Compound  Symmetry  Case  Functional  Result
Mg3PoSe2  P63/mmc  -  HSE06  theoretical minimum direct energy gap 1.13 eV
PaPd2In  #194  -  r2SCAN  volume 20 Å^3/atom
CsFeO2  Pna21  -  r2SCAN+U+rVV10  formation energy per atom -1.8 eV per atom
TaNSe  #166  -  r2SCAN+rVV10  exfoliation energy (E_exf) 20.3 meV/Å²
Ra2PbTiO6  #225  -  r2SCANh  volume 14 Å^3/atom
SrGa2Te4  #97  -  r2SCAN+rVV10  formation energy per atom -0.9 eV per atom
BaAl2O4  Ama2  (100) surface  DD-RSH-CAM, with the vacuum from r2SCAN  depth of the valence band maximum below the vacuum level from DD-RSH-CAM 8.07 eV; DD-RSH-CAM electron affinity 0.16 eV
CuMnTeI  I212121  -  HSE06  theoretical minimum direct energy gap 2.57 eV; ρ_calc 5.03 g/cc
CoFeO2(OH)2  #14  -  r2SCAN  compression modulus 191 GPa
Hf2TiCo4Sn  I4/mmm  -  r2SCAN  maximum local magnetic moment 1.36 μB; net magnetization 0.39 T; abs(P(E_F)) 100 %; magnetic energy difference ΔE = E_other − E_FM (lowest-energy other order) 23 meV per magnetic atom
vacancy-ordered double perovskite Tl2HfCl6  -  -  PBE  formation energy per atom -1.6 eV per atom
Ca2Pd2Al  #15  -  r2SCAN  formation energy per atom -0.8 eV per atom
LiAgGeO3  #4  -  PBE  formation energy per atom -1.4 eV per atom
TlGd3O6  #12  -  r2SCAN  energy relative to competing phases 7 meV atom⁻¹
Mn2Ni2GeAs  P-4m2  -  PBE  volume 15 Å^3/atom
Mn2Ir  #63  -  r2SCAN  formation energy per atom -0.4 eV per atom